Computed values

Calculations on orthorhombic CaAg<sub>2</sub>TeSe<sub>4</sub>(110) surface in Imma (film thickness 5.7 Å) with PET-OMAD-S (machine-learned potential) yield a surface energy of 0.25 J/m2.
With r2SCAN, we obtain for orthorhombic VO<sub>2</sub>(010) surface in Cmcm (film thickness 10.4 Å) a surface energy of 2.40 J/m2.
Calculations on tetragonal Cu<sub>4</sub>As(110) surface in I4/m (film thickness 12.3 Å) with PBEsol yield a surface energy of 1.56 J/m2.
With r2SCAN, we obtain for rhombohedral Ni<sub>3</sub>AuSb<sub>8</sub>(0001) surface in R-3 (film thickness 10.9 Å) a surface energy of 1.06 J/m2.